Computed values

* AgTiS2 in P63/mmc: r2SCAN interband ε2 (3 eV) 3.8, interband ε2 (5 eV) 7.1
* orthorhombic LaIrAl<sub>2</sub> in Cmcm: r2SCAN interband ε2 (0.5 eV) 55, interband ε2 (0.75 eV) 38, interband ε2 (1 eV) 29, interband ε2 (1.25 eV) 25, interband ε2 (1.5 eV) 23, interband ε2 (2 eV) 16
* rhombohedral TaSe in R-3m: r²SCAN+rVV10 interband ε2 (3 eV) 14, interband ε2 (5 eV) 11
* CoFeS4 in P2/m: r2SCAN interband ε2 (0.5 eV) 13, interband ε2 (0.75 eV) 11, interband ε2 (1 eV) 6.4, interband ε2 (1.25 eV) 5.0, interband ε2 (1.5 eV) 6.9, interband ε2 (2 eV) 9.5
* VIrSi in P-6m2: r2SCAN interband ε2 (3 eV) 20, interband ε2 (5 eV) 13
* trigonal Pt<sub>4</sub>Cu<sub>7</sub>Au in P-3m1: r2SCAN interband ε2 (0.5 eV) 104, interband ε2 (0.75 eV) 55, interband ε2 (1 eV) 33, interband ε2 (1.25 eV) 26, interband ε2 (1.5 eV) 21, interband ε2 (2 eV) 14
* La7Rh5 in C2/m: r2SCAN interband ε2 (0.5 eV) 56, interband ε2 (0.75 eV) 37, interband ε2 (1 eV) 28, interband ε2 (1.25 eV) 23, interband ε2 (1.5 eV) 23, interband ε2 (2 eV) 21
* hexagonal Y<sub>3</sub>InN in P6<sub>3</sub>/mmc: r2SCAN interband ε2 (3 eV) 9.2, interband ε2 (5 eV) 6.7
* Mg2Pt in Pnma: r2SCAN interband ε2 (3 eV) 8.0, interband ε2 (5 eV) 3.8
* tetragonal La<sub>2</sub>Pd<sub>3</sub>Ga<sub>4</sub>Si in P-4m2: r2SCAN interband ε2 (3 eV) 9.1, interband ε2 (5 eV) 7.7
* BaMnGa2Ge in P4/mmm: r2SCAN interband ε2 (0.5 eV) 15, interband ε2 (0.75 eV) 17, interband ε2 (1 eV) 19, interband ε2 (1.25 eV) 22, interband ε2 (1.5 eV) 23, interband ε2 (2 eV) 22
* LaPd2ZnGa in I-4m2: r2SCAN interband ε2 (0.5 eV) 91, interband ε2 (0.75 eV) 45, interband ε2 (1 eV) 32, interband ε2 (1.25 eV) 26, interband ε2 (1.5 eV) 17, interband ε2 (2 eV) 11
* orthorhombic CuZn<sub>2</sub> in Cmcm: r2SCAN interband ε2 (3 eV) 20, interband ε2 (5 eV) 4.4
* monoclinic MgPd<sub>8</sub>Ga<sub>2</sub> in C2/m: r2SCAN interband ε2 (0.5 eV) 66, interband ε2 (0.75 eV) 40, interband ε2 (1 eV) 34, interband ε2 (1.25 eV) 30, interband ε2 (1.5 eV) 23, interband ε2 (2 eV) 17
* orthorhombic Pt<sub>2</sub>Cu<sub>5</sub>Ge in Pbam: r2SCAN interband ε2 (3 eV) 11, interband ε2 (5 eV) 5.8
* cubic CaPt<sub>4</sub>Sn in F-43m: r2SCAN interband ε2 (3 eV) 14, interband ε2 (5 eV) 9.6
* trigonal Y<sub>2</sub>Cu<sub>7</sub>Al<sub>12</sub> in P-3: r2SCAN interband ε2 (3 eV) 16, interband ε2 (5 eV) 5.7
* orthorhombic MgPt<sub>2</sub> in Pnma: r2SCAN interband ε2 (0.5 eV) 80, interband ε2 (0.75 eV) 68, interband ε2 (1 eV) 50, interband ε2 (1.25 eV) 43, interband ε2 (1.5 eV) 42, interband ε2 (2 eV) 23
* orthorhombic ordered VW<sub>2.5</sub>Mo<sub>0.5</sub> in Pbam: r2SCAN interband ε2 (3 eV) 20, interband ε2 (5 eV) 23
* tetragonal Ni<sub>3</sub>Pt in I4/mmm: r2SCAN interband ε2 (3 eV) 11, interband ε2 (5 eV) 5.3
* cubic Sc<sub>2</sub>MgAl in Fm-3m: r2SCAN interband ε2 (3 eV) 11, interband ε2 (5 eV) 7.1
* cubic AgCu<sub>3</sub>Mn<sub>4</sub>O<sub>12</sub> in Im-3: r²SCAN+U interband ε2 (0.5 eV) 1.1, interband ε2 (0.75 eV) 3.0, interband ε2 (1 eV) 3.9, interband ε2 (1.25 eV) 3.5, interband ε2 (1.5 eV) 5.9, interband ε2 (2 eV) 4.5
* orthorhombic TiMoRe in Cmcm: r2SCAN interband ε2 (3 eV) 27, interband ε2 (5 eV) 18
* cubic BaPd<sub>3</sub>O<sub>4</sub> in Pm-3n: r2SCAN interband ε2 (0.5 eV) 18, interband ε2 (0.75 eV) 11, interband ε2 (1 eV) 20, interband ε2 (1.25 eV) 14, interband ε2 (1.5 eV) 16, interband ε2 (2 eV) 7.4